{"compound": "V4Ni", "space_group": "C2/m", "method": "r2SCAN meta-GGA", "distance from nickel to the closest atom in its first coordination shell [Å]": 2.464, "maximum distance from Ni to its first-shell neighbors [Å]": 2.956}
{"compound": "MgHg3RhNi", "space_group": "C2/m", "method": "r2SCAN meta-GGA", "distance from nickel to the closest atom in its first coordination shell [Å]": 2.631, "maximum distance from Ni to its first-shell neighbors [Å]": 2.908}
{"compound": "NiPtAg2O4", "space_group": "P2/m", "method": "HSE06 hybrid DFT", "distance from nickel to the closest atom in its first coordination shell [Å]": 1.891, "maximum distance from Ni to its first-shell neighbors [Å]": 1.891}